DFT results

Within DFT-r2SCAN, Te-site P in RuZr6Te2 in P31m, trigonal (1 in 6) is found to have a lattice constant a of 7.814 angstrom, a c-axis length of 3.621 angstrom, an average distance from the dopant site to its 9 nearest neighbors of 2.867 angstrom and a ΔV/V (per-atom volumes) of -1.866 %.
Within DFT-r2SCAN, neutral antisite Ag on the Al sublattice (site 1 of 2) in Al3AgSc4 in Pmmm, orthorhombic (32-atom cell, from the pure elements) is found to have an E_form of 0.44 eV.
Within DFT-r2SCAN, a neutral missing Al atom (next to 1 As and 3 P) in AlInPAs in Cm, monoclinic (36-atom cell) is found to have an average outward displacement of the defect's nearest neighbors of -0.005 angstrom and a largest atomic shift in the host crystal of 0.239 angstrom.
Ni3FeMn8As4 in P-43m, cubic was studied in optPBE-vdW, where its net magnetic moment μ equals 1.02 μB/atom.